RbSr2TaO5 (space group Immm, No. 71) was studied in DFT (r2SCAN) (remark: without LO-TO splitting), where its maximum zone-center phonon frequency (no LO-TO splitting) equals 707 cm⁻¹. CaPtSi (space group P4/nmm, No. 129) was studied in DFT-PBEsol (remark: without LO-TO splitting), where its maximum zone-center phonon frequency (no LO-TO splitting) equals 310 cm⁻¹. Ga5N2AsSb2 (space group R3m, No. 160) was studied in DFT (r2SCAN) (remark: without LO-TO splitting), where its maximum zone-center phonon frequency (no LO-TO splitting) equals 619 cm⁻¹. Within Stillinger-Weber (force field), CdZn5Se2Te4 (space group P3m1) (remark: without LO-TO splitting) is found to have a maximum zone-center phonon frequency (no LO-TO splitting) of 305 cm⁻¹.